{"formula": "amorphous In-Zn mixed oxide with a molar In-to-Zn ratio of 1:2", "case": "Zn atom (bonded to 4 O; 3.88 Å from the defect) at an O vacancy (charge +2; the missing O was bonded to 2 In and 2 Zn; nearest metals In at 2.4 Å, Zn at 2.5 Å, Zn at 2.7 Å, In at 2.8 Å and Zn at 2.9 Å)", "xc": "HSE06 on r2SCAN geometries", "remark": "such values missed their lab check; a learned potential made the glass; includes a lasting rearrangement of the glass", "QCC C_Q for Zn-67 [MHz]": 27.1}
{"formula": "amorphous In-Zn mixed oxide with a molar In-to-Zn ratio of 1:3", "case": "Zn atom (bonded to 5 O at 2.04 to 2.12 Å), defect-free, quenched sample 7", "xc": "LAK on r2SCAN geometries", "remark": "such values missed their lab check; a learned potential made the glass", "QCC C_Q for Zn-67 [MHz]": 11.9}
{"formula": "amorphous Ga-Zn oxide (Ga:Zn = 1:1)", "case": "Zn atom (bonded to 4 O; 3.66 Å from the defect) at an O vacancy (charge 0; the missing O was bonded to 2 Ga and 1 Zn; nearest metals Ga at 1.2 Å, Ga at 1.6 Å, Zn at 2.1 Å, Zn at 2.8 Å and Ga at 3.2 Å)", "xc": "DFT-r2SCAN", "remark": "such values missed their lab check; a learned potential made the glass", "QCC C_Q for Zn-67 [MHz]": 19.6, "EFG asymmetry parameter η": 0.74}
{"formula": "amorphous Ga-Zn oxide (Ga:Zn = 2:1)", "case": "Zn atom (bonded to 3 O and 1 H; to 5 O without the defect; 1.93 Å from the defect) at an O vacancy holding two H (charge 0; as two H on metals; the missing O was bonded to 2 Ga and 2 Zn; nearest metals Ga at 2.2 Å, Ga at 2.4 Å, Zn at 2.5 Å, Zn at 2.6 Å and Ga at 3.6 Å)", "xc": "HSE06 on r2SCAN geometries", "remark": "such values missed their lab check; a learned potential made the glass", "QCC C_Q for Zn-67 [MHz]": 30.4}
{"formula": "amorphous In-Zn mixed oxide with a molar In-to-Zn ratio of 1:5", "case": "Zn atom (bonded to 4 O; 3.71 Å from the defect) at interstitial H (charge -1; as H on metal; nearest metals Zn at 1.7 Å, Zn at 1.7 Å, Zn at 1.7 Å, Zn at 3.3 Å and Zn at 3.4 Å)", "xc": "HSE06 on r2SCAN geometries", "remark": "such values missed their lab check; a learned potential made the glass; usually not the lowest form at this charge", "QCC C_Q for Zn-67 [MHz]": -16.5}
{"formula": "amorphous Ga-Zn oxide (Ga:Zn = 1:5)", "case": "Zn atom (bonded to 5 O at 2.01 to 2.11 Å), defect-free, quenched sample 3", "xc": "LAK on r2SCAN geometries", "remark": "such values missed their lab check; a learned potential made the glass", "QCC C_Q for Zn-67 [MHz]": 14.1}
{"formula": "amorphous 2:1:2 indium-gallium-zinc oxide", "case": "Zn atom (bonded to 4 O; 3.48 Å from the defect) at interstitial H (charge -1; as H on metal; nearest metals Zn at 1.6 Å, In at 1.9 Å, Ga at 3.4 Å, Zn at 3.5 Å and Zn at 3.5 Å)", "xc": "DFT-r2SCAN", "remark": "such values missed their lab check; a learned potential made the glass; usually not the lowest form at this charge", "QCC C_Q for Zn-67 [MHz]": 18.6, "EFG asymmetry parameter η": 0.58}
{"formula": "amorphous In-Ga-Zn oxide (In:Ga:Zn = 2:1:3)", "case": "Zn atom (bonded to 4 O; to 5 O without the defect; 2.45 Å from the defect) at an O vacancy holding one H (charge +1; as H on metal; the missing O was bonded to 3 In and 1 Zn; nearest metals In at 2.0 Å, In at 2.1 Å, Zn at 2.5 Å, In at 2.6 Å and Zn at 3.2 Å)", "xc": "DFT-r2SCAN", "remark": "such values missed their lab check; a learned potential made the glass", "QCC C_Q for Zn-67 [MHz]": 18.2, "EFG asymmetry parameter η": 0.37}
{"formula": "amorphous 1:1:4 indium-gallium-zinc oxide", "case": "Zn atom (bonded to 4 O; 3.13 Å from the defect) at an O vacancy holding one H (charge -1; as H on metal; the missing O was bonded to 1 Ga and 2 Zn; nearest metals Ga at 1.6 Å, Zn at 1.7 Å, Zn at 2.3 Å, Zn at 3.1 Å and Zn at 3.2 Å)", "xc": "HSE06 on r2SCAN geometries", "remark": "such values missed their lab check; a learned potential made the glass; metals trap two of the electrons, and in HSE06 such forms are almost never as stable as charge +1", "QCC C_Q for Zn-67 [MHz]": 44.5}
{"formula": "amorphous Ga-Zn oxide (Ga:Zn = 1:2)", "case": "Zn atom (bonded to 3 O and 1 H; to 4 O without the defect; 1.66 Å from the defect) at an O vacancy holding one H (charge +1; as H on metal; the missing O was bonded to 1 Ga and 3 Zn; nearest metals Zn at 1.8 Å, Zn at 1.9 Å, Zn at 2.8 Å, Ga at 3.0 Å and Zn at 3.2 Å)", "xc": "HSE06 on r2SCAN geometries", "remark": "such values missed their lab check; a learned potential made the glass; includes a lasting rearrangement of the glass", "QCC C_Q for Zn-67 [MHz]": 26.1}
{"formula": "amorphous In-Zn mixed oxide with a molar In-to-Zn ratio of 5:1", "case": "Zn atom (bonded to 4 O; 3.43 Å from the defect) at interstitial H (charge -1; as a hydroxyl; nearest metals Zn at 2.5 Å, In at 2.7 Å, In at 2.9 Å, In at 2.9 Å and In at 3.1 Å)", "xc": "HSE06 on r2SCAN geometries", "remark": "such values missed their lab check; a learned potential made the glass; it may ionize in a larger cell; metals trap two of the electrons, and in HSE06 such forms are almost never as stable as charge +1; includes a lasting rearrangement of the glass", "QCC C_Q for Zn-67 [MHz]": -25.5}
{"formula": "amorphous 3:1:1 indium-gallium-zinc oxide", "case": "Zn atom (bonded to 4 O at 1.94 to 2.02 Å), defect-free, quenched sample 5", "xc": "LAK on r2SCAN geometries", "remark": "such values missed their lab check; a learned potential made the glass", "QCC C_Q for Zn-67 [MHz]": 24.6}
{"formula": "amorphous In-Ga-Zn oxide (In:Ga:Zn = 4:1:1)", "case": "Zn atom (bonded to 4 O; 3.55 Å from the defect) at an O vacancy (charge 0; the missing O was bonded to 2 In, 1 Ga and 1 Zn; nearest metals Zn at 1.7 Å, Ga at 2.0 Å, In at 2.4 Å, In at 2.6 Å and Ga at 3.2 Å)", "xc": "HSE06 on r2SCAN geometries", "remark": "such values missed their lab check; a learned potential made the glass", "QCC C_Q for Zn-67 [MHz]": -17.8}
{"formula": "non-crystalline InGaZnO₄ formed by cooling at 3 kelvin per picosecond", "case": "Zn atom (bonded to 4 O at 1.96 to 2.03 Å), defect-free, quenched sample 6", "xc": "LAK on r2SCAN geometries", "remark": "such values missed their lab check; a learned potential made the glass", "QCC C_Q for Zn-67 [MHz]": 8.5}
{"formula": "amorphous 5:1:6 indium-gallium-zinc oxide", "case": "Zn atom (bonded to 4 O; 2.31 Å from the defect) at interstitial H (charge -1; as a hydroxyl; nearest metals Zn at 2.3 Å, Zn at 2.6 Å, In at 2.7 Å, In at 2.9 Å and In at 2.9 Å)", "xc": "LAK on r2SCAN geometries", "remark": "such values missed their lab check; a learned potential made the glass; it may ionize in a larger cell; metals trap two of the electrons, and in HSE06 such forms are almost never as stable as charge +1; includes a lasting rearrangement of the glass", "QCC C_Q for Zn-67 [MHz]": -18.1}
{"formula": "amorphous 2:3:1 indium-gallium-zinc oxide", "case": "Zn atom (bonded to 5 O; to 4 O without the defect; 3.43 Å from the defect) at an O vacancy with one H 2.9 Å away (charge -1; as H on metal; the missing O was bonded to 2 In and 2 Ga; the metals nearest to the vacant site are Zn at 0.9 Å, In at 2.2 Å, In at 2.4 Å, Ga at 2.6 Å and Zn at 3.4 Å)", "xc": "HSE06 on r2SCAN geometries", "remark": "such values missed their lab check; a learned potential made the glass; metals trap two of the electrons, and in HSE06 such forms are almost never as stable as charge +1", "QCC C_Q for Zn-67 [MHz]": -24.2}
{"formula": "amorphous 1:4:1 indium-gallium-zinc oxide", "case": "Zn atom (bonded to 4 O; 2.86 Å from the defect) at an O vacancy holding two H (charge +2; as one H on metal and a hydroxyl; the missing O was bonded to 3 Ga; nearest metals Ga at 1.5 Å, Zn at 2.9 Å, Ga at 3.0 Å, Ga at 3.0 Å and Ga at 3.0 Å)", "xc": "DFT-r2SCAN", "remark": "such values missed their lab check; a learned potential made the glass; includes a lasting rearrangement of the glass", "QCC C_Q for Zn-67 [MHz]": 8.7, "EFG asymmetry parameter η": 0.12}
{"formula": "amorphous In-Ga-Zn oxide (In:Ga:Zn = 3:2:1)", "case": "Zn atom (bonded to 4 O at 1.90 to 2.09 Å), defect-free, quenched sample 6", "xc": "r2SCAN with semicore states", "remark": "such values missed their lab check; a learned potential made the glass", "QCC C_Q for Zn-67 [MHz]": 22.5}
{"formula": "amorphous In-Zn mixed oxide with a molar In-to-Zn ratio of 2:1", "case": "Zn atom (bonded to 5 O; to 4 O without the defect; 3.02 Å from the defect) at interstitial H (charge +1; as a hydroxyl; nearest metals Zn at 2.4 Å, In at 2.6 Å, In at 2.7 Å, In at 2.7 Å and Zn at 3.0 Å)", "xc": "LAK on r2SCAN geometries", "remark": "such values missed their lab check; a learned potential made the glass; includes a lasting rearrangement of the glass", "QCC C_Q for Zn-67 [MHz]": -30.6}
{"formula": "amorphous 1:2:1 indium-gallium-zinc oxide", "case": "Zn atom (bonded to 4 O at 1.94 to 2.03 Å), defect-free, quenched sample 5", "xc": "r2SCAN with semicore states", "remark": "such values missed their lab check; a learned potential made the glass", "QCC C_Q for Zn-67 [MHz]": 16.9}
{"formula": "amorphous In-Ga-Zn oxide (In:Ga:Zn = 1:3:6)", "case": "Zn atom (bonded to 4 O; 3.19 Å from the defect) at interstitial H (charge -1; as H on metal; nearest metals Zn at 1.6 Å, Zn at 1.7 Å, Zn at 2.9 Å, Zn at 3.1 Å and Zn at 3.2 Å)", "xc": "DFT-r2SCAN", "remark": "such values missed their lab check; a learned potential made the glass; usually not the lowest form at this charge; includes a lasting rearrangement of the glass; the sign means little, as η is near 1", "QCC C_Q for Zn-67 [MHz]": -17.4, "EFG asymmetry parameter η": 0.91}
{"formula": "amorphous In-Zn mixed oxide with a molar In-to-Zn ratio of 1:1", "case": "Zn atom (bonded to 4 O; 3.66 Å from the defect) (the higher in coupling of 2 such) at an O vacancy holding one H (charge -1; as H on metal; the missing O was bonded to 1 In and 2 Zn; nearest metals Zn at 1.7 Å, Zn at 1.9 Å, In at 2.1 Å, Zn at 3.3 Å and Zn at 3.5 Å)", "xc": "LAK on r2SCAN geometries", "remark": "such values missed their lab check; a learned potential made the glass; it may ionize in a larger cell; metals trap two of the electrons, and in HSE06 such forms are almost never as stable as charge +1", "QCC C_Q for Zn-67 [MHz]": -14.7}